First-principles data

rhombohedral Ba₂MgC₆O₆N₆ (R3̄), self-localized hole / r2SCAN / polaron stabilization energy 0.55 eV / level position above the VBM 1.52 eV / distortion energy E_dist 0.97 eV / migration barrier 0.06 eV
double perovskite Cs₂LiLuCl₆ (111), top layer half a layer of Li, then CsCl₃, from the bulk band edges / HSE06 / valence band maximum below the vacuum level 7.41 eV
MgSc5N6 (C2/m), (110) surface, ending in half a plane of Sc over N, Sc, N and Sc / r2SCAN / outward displacement of the outermost Sc atoms relative to the slab centre -0.05 angstrom
rhombohedral AuScO₂ (112̄0) (R3̄m), top layer AuScO₂, then AuScO₂, from the bulk band edges / HSE06 / electron affinity χ 1.80 eV
rhombohedral Cs₂NaAl₃F₁₂ (0001) (R3̄m), top layer half a layer of Na, then Cs, from the bulk band edges / HSE06 / valence band maximum below the vacuum level 8.20 eV
monoclinic Ag₂In₂Se₃S (001) (C2), top layer Se, then In, from the bulk band edges / r2SCAN+rVV10 / electron affinity χ 5.19 eV
tetragonal Al₂CS (P4̄m2), erbium replacing aluminum / HSE06 (remark: 4f levels left out) / donor level (+/0) above Ev 0.49 eV / donor level (+/0) below Ec 0.70 eV
rhombohedral MoAl₅ (101̄1) (R3̄c), top layer Al, then Al, Al, Al and Mo and, on the other side, top layer Al, then Mo / r2SCAN / average surface energy of the two slab faces 1.73 J/m² / half the trace of the mean surface stress tensor (tensile positive) 1.4 N/m
orthorhombic CaRuZn (001) (Imma), top layer half a layer of Zn, then Ca / r2SCAN / surface energy σ 1.09 J/m²
α-Al₂O₃, magnesium replacing aluminum complexed with carbon replacing aluminum / HSE06 (remark: C_Al–Mg_Al(-4) has rearranged away from the named sites; the host may rearrange around C_Al–Mg_Al(-4); C_Al–Mg_Al(-4) may not be converged; C_Al–Mg_Al(-5) has rearranged away from the named sites; the host may rearrange around C_Al–Mg_Al(-5); some electrons of C_Al–Mg_Al(-5) may be the host's own; C_Al–Mg_Al(-5) may not be converged) / transition level (4−/5−) above Ev 7.77 eV / transition level (4−/5−) below Ec 0.33 eV
SrTa2O6 (C2/m), (110) surface, ending in O over O and Ta, from the bulk band edges / HSE06 / valence band maximum below the vacuum level 7.98 eV
tetragonal FePt₂Zn (100) (P4/mmm), top layer half a layer of Pt, then FeZn / r2SCAN / outward displacement of the outermost Pt atoms relative to the slab centre -0.17 angstrom
tetragonal BaAu₃Ge (P4/nmm), dilute boron replacing germanium / r2SCAN (remark: with a chemical potential of -0.31 eV for the replaced atom) / solution energy relative to the elemental solute 1.09 eV
cubic Sr (110) (Fm3̄m), top layer half a layer of Sr, then Sr / r2SCAN / outward displacement of the outermost Sr atoms relative to the slab centre -0.18 angstrom
rhombohedral Ca₃WO₆ (213̄4) (R3̄), top layer Ca, then CaO₃, from the bulk band edges / HSE06 / valence band maximum below the vacuum level 6.34 eV
In2AlAs3 (I-4m2), (116) surface, ending in In2AlAs3 over In2AlAs3, from the bulk band edges / HSE06 / valence band maximum below the vacuum level 5.33 eV